Computed values

* β-Si3N4(0001) with 6.0 surface NH2 and 6.0 surface NH species per square nanometre, reaction N-H* + Mn(iPr-amd)2 → N-Mn(iPr-amd)* + HiPr-amd (first ligand exchange; iPr-amd = N,N'-diisopropylacetamidinato), 1.50 nm² slab cell: r2SCAN+rVV10 Mn–N distance for the bond formed in the reaction, in the product 2.04 Å